Calculated properties

DFT-PBE gives an atomically thin sheet of Sb₄Se₃Te₃ an ionization potential of 5.11 eV. DFT (LDA) gives a sheet of MoSe2 (on the lattice of MoS2) an ionization potential of 5.41 eV. PBE0@PBE predicts that an atomically thin sheet of Al₂GaInSe₃Te (-1% equibiaxial in-plane strain) (remark: doubtful) has an ionization potential of 6.42 eV. HSE06@PBE gives an atomically thin sheet of Bi₂GeTe₄ (+1% equibiaxial in-plane strain) an ionization potential of 5.42 eV.